Calculated properties

transition-state theory on rev-vdW-DF2//r2SCAN+rVV10 (no better than guessing on published processes) predicts that the initial uptake of (benzene)(1,3-cyclohexadiene)ruthenium after the inhibitor aniline (100 Pa; a full layer wherever it stays) on adsorbate-free TiN(100) versus a-Si3N4 with coverages of 4.3 NH2 nm⁻² and 4.3 NH nm⁻² (precursor at 10 Pa) (remark: this method missed its lab check on sticking probabilities; first steps on ideal surfaces, not a film's selectivity; one patch of a glass that a learned potential made; the limits are for a further step that takes 1 s or no time; the slab has a lower form; this approach missed its lab check on selectivity; uptake on Si3N4 may be too low; uptake on TiN(100) may be too low) has a lower bound on log₁₀(r_TiN(100)/r_Si3N4) at 150 °C of -50.6, a lower bound on log₁₀(r_TiN(100)/r_Si3N4) at 250 °C of -41.0, a lower bound on log₁₀(r_TiN(100)/r_Si3N4) at 350 °C of -34.5, an upper limit of the base-10 logarithm of the uptake rate on TiN(100) relative to Si3N4 at 150 °C of -44.8, an upper limit of the base-10 logarithm of the uptake rate on TiN(100) relative to Si3N4 at 250 °C of -33.5 and an upper limit of the base-10 logarithm of the uptake rate on TiN(100) relative to Si3N4 at 350 °C of -27.0.